First-principles data

DFT (PBEsol) run on Ga4C3 (space group R-3m) finished: arithmetic mean of the Voigt and Reuss shear moduli = 102.8 GPa, Young's modulus (Voigt–Reuss–Hill average) = 250.3 GPa, C11 = 324.3 GPa, C12 = 107.7 GPa, C13 = 55.70 GPa
MEAM (force field) run on MnFe5 (space group C2/m) finished: arithmetic mean of the Voigt and Reuss shear moduli = 83.19 GPa, Young's modulus (Voigt–Reuss–Hill average) = 213.0 GPa
PET-OMAD-S (machine-learned potential) run on Zn4Te2SSe (space group Amm2) finished: arithmetic mean of the Voigt and Reuss shear moduli = 26.48 GPa, Young's modulus (Voigt–Reuss–Hill average) = 68.73 GPa, largest normal-mode wavenumber at the simulation cell's Brillouin-zone center = 269.1 cm⁻¹, alloy formation enthalpy from the Amm2 parent compounds Zn4S3Se and Zn4Te3Se = 28.63 meV/atom, VRH Poisson's ratio = 0.298, longitudinal acoustic velocity (polycrystalline average) = 4.138 km s⁻¹
MACE-MPA-0 (machine-learned potential) run on MnFePdNi3Pt2 (space group Amm2) finished: arithmetic mean of the Voigt and Reuss shear moduli = 88.97 GPa, Young's modulus (Voigt–Reuss–Hill average) = 232.1 GPa, largest normal-mode wavenumber at the simulation cell's Brillouin-zone center = 238.1 cm⁻¹, alloy formation enthalpy from the Amm2 parent compounds MnFePdNi5 and MnFePdPt5 = -35.78 meV/atom
PET-MAD-S 1.6 (machine-learned potential) run on In3GaAs2Sb2 (space group P3m1) finished: arithmetic mean of the Voigt and Reuss shear moduli = 25.53 GPa, Young's modulus (Voigt–Reuss–Hill average) = 65.62 GPa, C11 = 86.74 GPa, C12 = 35.89 GPa, C13 = 26.75 GPa, C33 = 106.4 GPa
MACE-MPA-0 (machine-learned potential) run on D019 Mg3Sn finished: arithmetic mean of the Voigt and Reuss shear moduli = 13.46 GPa, Young's modulus (Voigt–Reuss–Hill average) = 36.50 GPa, C11 = 62.18 GPa, C12 = 33.69 GPa, C13 = 31.22 GPa, C33 = 62.91 GPa
SevenNet-0 (machine-learned potential) run on Sr5CaSnGeO2 (space group Amm2) finished: arithmetic mean of the Voigt and Reuss shear moduli = 22.48 GPa, Young's modulus (Voigt–Reuss–Hill average) = 57.62 GPa, largest normal-mode wavenumber at the simulation cell's Brillouin-zone center = 300.1 cm⁻¹, alloy formation enthalpy from the P4/mmm parent compounds Sr6SnGeO2 and Ca6SnGeO2 = 1.112 meV/atom, VRH Poisson's ratio = 0.281, longitudinal acoustic velocity (polycrystalline average) = 4.083 km s⁻¹
DFT (PBE) run on MgZn4O5 (space group R3m) finished: arithmetic mean of the Voigt and Reuss shear moduli = 42.11 GPa, Young's modulus (Voigt–Reuss–Hill average) = 113.7 GPa, C11 = 201.3 GPa, C12 = 97.01 GPa
PET-OMAD-S (machine-learned potential) run on Rb2PtCl3Br3 (space group R3m) finished: arithmetic mean of the Voigt and Reuss shear moduli = 6.45 GPa, Young's modulus (Voigt–Reuss–Hill average) = 16.99 GPa, C11 = 24.78 GPa, C12 = 10.77 GPa, C13 = 10.44 GPa, C33 = 26.39 GPa
PET-OMat-S (machine-learned potential) run on Ga2B2Sb3P (space group Fmm2) finished: arithmetic mean of the Voigt and Reuss shear moduli = 41.67 GPa, Young's modulus (Voigt–Reuss–Hill average) = 104.9 GPa, largest normal-mode wavenumber at the simulation cell's Brillouin-zone center = 565.9 cm⁻¹, alloy formation enthalpy from the P-4m2 parent compounds GaBP2 and GaBSb2 = 29.79 meV/atom, VRH Poisson's ratio = 0.259, estimated Vickers hardness (empirical correlation) = 6.292 GPa
SevenNet-l3i5 (machine-learned potential) run on BaMnCoAs2 (space group I-4m2) finished: arithmetic mean of the Voigt and Reuss shear moduli = 23.47 GPa, Young's modulus (Voigt–Reuss–Hill average) = 60.68 GPa, C11 = 96.21 GPa, C12 = 23.50 GPa, C13 = 35.94 GPa, C33 = 61.12 GPa
PET-OMAD-S (machine-learned potential) run on Sc6Al3GaN10 (space group Amm2) finished: arithmetic mean of the Voigt and Reuss shear moduli = 161.8 GPa, Young's modulus (Voigt–Reuss–Hill average) = 386.6 GPa, largest normal-mode wavenumber at the simulation cell's Brillouin-zone center = 759.3 cm⁻¹, alloy formation enthalpy from the I4/mmm parent compounds Sc3Ga2N5 and Sc3Al2N5 = 1.175 meV/atom, VRH Poisson's ratio = 0.195, longitudinal acoustic velocity (polycrystalline average) = 9.706 km s⁻¹
PET-MAD-S 1.6 (machine-learned potential) run on WMoSi4 (space group C2/m) finished: arithmetic mean of the Voigt and Reuss shear moduli = 176.1 GPa, Young's modulus (Voigt–Reuss–Hill average) = 406.6 GPa
SevenNet-l3i5 (machine-learned potential) run on Pt5Cu3Al2 (space group C2/m) finished: arithmetic mean of the Voigt and Reuss shear moduli = 43.93 GPa, Young's modulus (Voigt–Reuss–Hill average) = 122.2 GPa
SevenNet-0 (machine-learned potential) run on ZrSiN2O (space group Cm) finished: arithmetic mean of the Voigt and Reuss shear moduli = 53.42 GPa, Young's modulus (Voigt–Reuss–Hill average) = 135.9 GPa, largest normal-mode wavenumber at the simulation cell's Brillouin-zone center = 940.9 cm⁻¹, VRH Poisson's ratio = 0.272, longitudinal acoustic velocity (polycrystalline average) = 6.776 km s⁻¹, isotropic aggregate V_S = 3.791 km s⁻¹
MACE-MPA-0+D3(BJ) (machine-learned potential) run on In2TeSe (space group R3m) finished: arithmetic mean of the Voigt and Reuss shear moduli = 12.59 GPa, Young's modulus (Voigt–Reuss–Hill average) = 31.78 GPa, C11 = 51.28 GPa, C12 = 18.26 GPa, C13 = 11.28 GPa, C33 = 27.78 GPa